{"compound": "IrKRb2O6", "space_group": "Fm-3m", "method": "LDA", "calculated VBM–CBM gap [eV]": 0.35}
{"compound": "ottemannite Sn2S3", "space_group": "Pnma", "system": "-0.5% biaxial strain in the (001) plane", "method": "rVV10", "remark": "without LO-TO splitting", "highest-frequency Γ mode without LO–TO splitting [cm^-1]": 294}
{"compound": "CaSiTeO6", "space_group": "P-6c2", "system": "+4.5% uniaxial strain parallel to [0001]", "method": "PBEsol", "calculated direct gap Eg,dir [eV]": 3.572}
{"compound": "Cu2YLaO2Te2", "space_group": "P4mm", "method": "HSE06", "formation energy [eV/atom]": -2.04}
{"compound": "BaAg3Pb", "space_group": "I4mm", "method": "HISS", "remark": "without LO-TO splitting", "highest-frequency Γ mode without LO–TO splitting [cm^-1]": 140}
{"compound": "Ce3FeN", "space_group": "Pm-3m", "method": "MACE-MPA-0 (machine-learned potential)", "remark": "not the ground state", "polycrystalline longitudinal sound velocity [km/s]": 3.578, "isotropic aggregate VS [km/s]": 1.649, "elastic-constant Debye temperature TD [K]": 196.2}
{"compound": "WTe3Se8", "space_group": "R-3m", "system": "under 4 GPa", "method": "rev-vdW-DF2", "average DOS within approximately ±0.4 eV of the Fermi level [states/eV per atom]": 0.413}
{"compound": "Al4Rh3Cu", "space_group": "Pmmm", "method": "OFR2", "volume per atom [Å^3/atom]": 13.1}
{"compound": "rhombohedral Sb2Te3", "space_group": "R-3m", "system": "+1.6% uniaxial strain along [1-100], other dimensions held", "method": "r²SCAN+D3(BJ)", "mean nearest-neighbour (NN) spacing [angstrom]": 3.036, "minimum first-shell distance around Te [angstrom]": 3.002, "maximum distance from Te to its first-shell neighbors [angstrom]": 3.177}
{"compound": "CoZn3N", "space_group": "P4/mmm", "system": "+2% uniaxial strain parallel to [001]", "method": "r²SCAN+SOC", "magnetic moment [μ_B/atom]": 0.18}
{"compound": "ScYO4", "space_group": "Cm", "system": "(010) plane strained biaxially by +2%, remaining dimensions unchanged", "method": "r2SCAN", "static εr": 14.4}
{"compound": "ZrSe", "space_group": "P4/nmm", "method": "r²SCAN+D3(BJ)", "volume per atom [Å^3/atom]": 20.2}